DFT results

Compound & Space group & Functional & Calculated energy gap [eV] & expt. \\
\hline
ordered Sn₀.₅Ge₀.₅O₂ & Cmmm & HSE06 & 2.97 & - \\
Al₈As₇N & F4̄3m & r2SCANh & 0.53 & - \\
Zn₃BeS₄ & R3m & r2SCAN+rVV10 & 3.16 & - \\
BaGd₂MgO₅ & P4/mbm & HSE06 & 3.99 & - \\
LiGdS₂ & R3̄m & HSE06 & 2.47 & - \\
ordered Mg₀.₅Zn₀.₅SiAs₂ & I4̄ & HSE06 & 1.81 & - \\
alpha-Zn₂V₂O₇ & C2/c & HSE06 & 3.95 & - \\
AsS & Pbcn & r2SCAN+rVV10 & 0.75 & AsS (realgar, P21/c): band gap = 2.5 eV \\